Simulation summary

Task: estimate the DFT (PBEsol) result for half-Heusler LuNiSb in F-43m.
Answer: lowest optical phonon at the zone centre (negative if imaginary) 161.4 cm⁻¹

Task: estimate the PET-OMat-S (machine-learned potential) result for InGaAlP3 in P3m1 (at the lattice parameters of InGaAlAs3).
Answer: elastic constant C44 32.24 GPa, Poisson's ratio (Hill average) 0.139, longitudinal speed of sound in a polycrystal 5.116 km/s, transverse speed of sound in a polycrystal 3.311 km/s and elastic Debye temperature 367.0 K